Simulation summary

Task: estimate the r²SCAN on r²SCAN+rVV10 geometries result for intact adsorbed SiMe2(NMe2)2 on clean amorphous InGaZnO₄ (coverage 0.86 per nm²) (remark: one small patch, and a learned potential made the glass).
Answer: ΔE_vac (adsorbate-covered minus adsorbate-free surface) -1.93 eV